First-principles data

K₂AgF₃ (P-3m1) by SevenNet-0 (machine-learned potential) => lowest zone-center optical phonon frequency (negative if imaginary) 48.45 cm^-1
fluorite CeO₂ by GGA-PBEsol => lowest zone-center optical phonon frequency (negative if imaginary) 279.8 cm^-1, one-third of the trace of the high-frequency dielectric tensor 7.819, directionally averaged long-wavelength refractive index 2.796, double refraction (ne − no) 0.000; vs measured: electronic permittivity 5.31 (fluorite), refractive index 2.2 (fluorite, infrared)
GaAl₄P₄As (R3m), at 2 GPa by GGA-PBEsol => lowest zone-center optical phonon frequency (negative if imaginary) 54.74 cm^-1, one-third of the trace of the high-frequency dielectric tensor 8.929, directionally averaged long-wavelength refractive index 2.988, double refraction (ne − no) -0.007
Ag₂Cd (I4/mmm), +1.5% biaxial strain in the (001) plane, other dimensions held by GGA-PBEsol => lowest zone-center optical phonon frequency (negative if imaginary) 115.9 cm^-1
cristobalite-type BAsO₄, +3% uniaxial strain along [110], other dimensions held by GGA-PBE => lowest zone-center optical phonon frequency (negative if imaginary) 186.7 cm^-1
MgAlCH (P4/mmm) by RPBE => lowest zone-center optical phonon frequency (negative if imaginary) 197.0 cm^-1
Cu₂Se (R-3m) by GGA-PBEsol => lowest zone-center optical phonon frequency (negative if imaginary) -60.88 cm^-1
CdHgTe₂ (P3m1) by PET-MAD-S 1.6 (machine-learned potential) => lowest zone-center optical phonon frequency (negative if imaginary) 26.07 cm^-1
cubic SrTiO₃, +3% biaxial strain in the (001) plane by GGA-PBEsol => lowest zone-center optical phonon frequency (negative if imaginary) -231.0 cm^-1, one-third of the trace of the high-frequency dielectric tensor 6.459; vs measured: unstrained SrTiO3 (Pm-3m): electronic permittivity 6.1 (from refractive index squared)
CaSnO₂S (P4/mmm) by SevenNet-0 (machine-learned potential) => lowest zone-center optical phonon frequency (negative if imaginary) -214.5 cm^-1
AgAuY2O4 (P-6m2) by GGA-PBEsol => lowest zone-center optical phonon frequency (negative if imaginary) 29.44 cm^-1
WMo₃S₈ (Pmm2), +1.8% shear strain between [100] and [010] by PBE+D3(BJ) => lowest zone-center optical phonon frequency (negative if imaginary) 32.78 cm^-1, one-third of the trace of the high-frequency dielectric tensor 12.47, directionally averaged long-wavelength refractive index 3.531